Compound, Symmetry, Case, Theory, Remark, Result
C54 TiSi2, Fddd, "(001) surface, 8.5 Å film", LDA, -, mean nearest-neighbor separation 2.487 angstrom; vertical distance between the film's topmost and bottommost nuclei 6.350 angstrom; min. internuclear distance 2.465 angstrom
InAs (001), "Pa-3, no. 205", 11.1 Å thick film, r2SCAN, -, mean nearest-neighbor separation 2.600 angstrom; vertical distance between the film's topmost and bottommost nuclei 9.711 angstrom; min. internuclear distance 2.567 angstrom
In3PAs2, Imm2, "(010) surface, 12.7 Å film", LDA, -, mean nearest-neighbor separation 2.542 angstrom; vertical distance between the film's topmost and bottommost nuclei 11.05 angstrom; min. internuclear distance 2.496 angstrom
ordered Hf0.5Ti0.5Ge0.5Si1.5, -, "(100) film, approximately 9 Å thick, indexed in the ordered unit cell, with Sn on the outermost Ge sites", PBEsol, -, mean nearest-neighbor separation 2.566 angstrom; z_max − z_min of the atomic positions 7.466 angstrom; nearest-neighbor distance between a substituted site and the rest of the film 2.764 angstrom
Mg2PtAg, P4/mmm, "(110) surface, 6.6 Å film", PBEsol, -, mean nearest-neighbor separation 2.683 angstrom; vertical distance between the film's topmost and bottommost nuclei 4.652 angstrom; min. internuclear distance 2.587 angstrom
Li2ClBr, P3m1, "(11-20) surface, 8.0 Å film", PBEsol, doubtful, mean nearest-neighbor separation 2.335 angstrom; min. internuclear distance 2.258 angstrom
Ti2NCl (10-10), "P-3m1, no. 164", 5.3 Å thick film, PBEsol, -, mean nearest-neighbor separation 2.212 angstrom; vertical distance between the film's topmost and bottommost nuclei 4.704 angstrom; min. internuclear distance 2.058 angstrom
LiSbSe2 (010), "Cm, no. 8", 8.6 Å thick film, PBE, -, mean nearest-neighbor separation 2.587 angstrom; vertical distance between the film's topmost and bottommost nuclei 5.640 angstrom; min. internuclear distance 2.511 angstrom
B2CTe, "P3m1, no. 156", "sheet, 2 layers thick", rev-vdW-DF2, "doubtful: differences from other cells or methods may come from unequal k-meshes, smearings or other settings", mean nearest-neighbor separation 1.805 angstrom; z_max − z_min of the atomic positions 9.370 angstrom; average spacing between neighboring layers 6.247 angstrom
Hf2S (10-10), "P6_3/mmc, no. 194", 5.8 Å thick film, PBEsol, -, mean nearest-neighbor separation 2.516 angstrom; vertical distance between the film's topmost and bottommost nuclei 4.431 angstrom; min. internuclear distance 2.486 angstrom
PaSb2, -, "(100) film, ca. 9 Å thick, outermost antimony exchanged for lead", PBEsol, -, mean nearest-neighbor separation 3.067 angstrom; z_max − z_min of the atomic positions 6.974 angstrom; nearest-neighbor distance between a substituted site and the rest of the film 3.098 angstrom
bcc Ra (110), -, 7.2 Å thick film, r2SCAN, -, mean nearest-neighbor separation 4.444 angstrom; vertical distance between the film's topmost and bottommost nuclei 3.581 angstrom; min. internuclear distance 4.444 angstrom
thortveitite-type Mg2As2O7, C2/m, "(110) surface, 5.2 Å film", PBE, -, mean nearest-neighbor separation 1.770 angstrom; vertical distance between the film's topmost and bottommost nuclei 4.290 angstrom; min. internuclear distance 1.698 angstrom
NaCl-type NaBr (110), -, 4.2 Å thick film, PBEsol, -, mean nearest-neighbor separation 2.788 angstrom; vertical distance between the film's topmost and bottommost nuclei 2.260 angstrom; min. internuclear distance 2.788 angstrom
Hf2GaSi (100), "Pmn2_1, no. 31", 7.4 Å thick film, PBEsol, -, mean nearest-neighbor separation 2.585 angstrom; vertical distance between the film's topmost and bottommost nuclei 6.044 angstrom
TaWN2 (100), "Imm2, no. 44", 7.2 Å thick film, r2SCAN, -, mean nearest-neighbor separation 2.126 angstrom; vertical distance between the film's topmost and bottommost nuclei 5.681 angstrom; min. internuclear distance 2.059 angstrom
B2 NiAl (110), -, 12.1 Å thick film, PBEsol, -, mean nearest-neighbor separation 2.446 angstrom; vertical distance between the film's topmost and bottommost nuclei 10.29 angstrom; min. internuclear distance 2.386 angstrom
wurtzite CdS, P63mc, "(11-20) surface, 6.2 Å film", r2SCAN, -, mean nearest-neighbor separation 2.488 angstrom; vertical distance between the film's topmost and bottommost nuclei 4.412 angstrom; min. internuclear distance 2.457 angstrom
ordered In0.6Ga0.4 (100), "I4/mmm, no. 139", 6.9 Å thick film, PBE, -, mean nearest-neighbor separation 3.023 angstrom; vertical distance between the film's topmost and bottommost nuclei 5.182 angstrom; min. internuclear distance 2.699 angstrom
Ba3NBi, P63/mmc, "(10-10) surface, 13.5 Å film", PBE, -, mean nearest-neighbor separation 2.905 angstrom; vertical distance between the film's topmost and bottommost nuclei 10.90 angstrom; min. internuclear distance 2.626 angstrom
CoNiSi4 (11-20), "R-3m, no. 166", 7.5 Å thick film, LDA, -, mean nearest-neighbor separation 2.278 angstrom; vertical distance between the film's topmost and bottommost nuclei 5.687 angstrom; min. internuclear distance 2.246 angstrom
TaAs, I41md, "(100) surface, 3.5 Å film", PBE, -, mean nearest-neighbor separation 2.542 angstrom; vertical distance between the film's topmost and bottommost nuclei 4.990 angstrom; min. internuclear distance 2.496 angstrom
MgSnSb2, R3m, "(11-20) surface, 6.9 Å film", PBEsol, -, mean nearest-neighbor separation 2.778 angstrom; vertical distance between the film's topmost and bottommost nuclei 5.388 angstrom; min. internuclear distance 2.741 angstrom
Ga5AlN6 (10-10), "P31m, no. 157", 4.8 Å thick film, PBE, -, mean nearest-neighbor separation 1.877 angstrom; vertical distance between the film's topmost and bottommost nuclei 3.288 angstrom; min. internuclear distance 1.856 angstrom
Ti5MoN6 (100), "C2/m, no. 12", 13.4 Å thick film, r2SCAN, -, mean nearest-neighbor separation 2.063 angstrom; vertical distance between the film's topmost and bottommost nuclei 12.08 angstrom; min. internuclear distance 1.977 angstrom
TaNbO5 (010), "Cm, no. 8", 5.8 Å thick film, PBE, -, mean nearest-neighbor separation 1.873 angstrom; vertical distance between the film's topmost and bottommost nuclei 5.171 angstrom; min. internuclear distance 1.796 angstrom
Ag2GeS3 (010), "Cmc2_1, no. 36", 3.5 Å thick film, PBEsol, -, mean nearest-neighbor separation 2.241 angstrom; vertical distance between the film's topmost and bottommost nuclei 1.989 angstrom; min. internuclear distance 2.142 angstrom
Pt4S4TeSe3, -, sheet, PBEsol, -, mean nearest-neighbor separation 2.444 angstrom; z_max − z_min of the atomic positions 2.773 angstrom; cell length a 7.290 angstrom; Se–neighbour distance averaged over the 3 closest atoms 2.471 angstrom; Te–neighbour distance averaged over the 3 closest atoms 2.611 angstrom
Al3GaP4, Cm, "(010) surface, 5.8 Å film", PBEsol, -, mean nearest-neighbor separation 2.330 angstrom; vertical distance between the film's topmost and bottommost nuclei 4.224 angstrom; min. internuclear distance 2.298 angstrom
Zn2SSe, P3m1, "(11-20) surface, 3.9 Å film", PBEsol, -, mean nearest-neighbor separation 2.271 angstrom; vertical distance between the film's topmost and bottommost nuclei 2.467 angstrom; min. internuclear distance 2.237 angstrom
Sb2Te3 (100), "Immm, no. 71", 4.3 Å thick film, PBEsol, -, mean nearest-neighbor separation 2.789 angstrom; vertical distance between the film's topmost and bottommost nuclei 5.744 angstrom; min. internuclear distance 2.737 angstrom
ordered In0.75Ga0.25N (11-20), "R3m, no. 160", 3.4 Å thick film, PBEsol, -, mean nearest-neighbor separation 1.966 angstrom; vertical distance between the film's topmost and bottommost nuclei 2.000 angstrom; min. internuclear distance 1.837 angstrom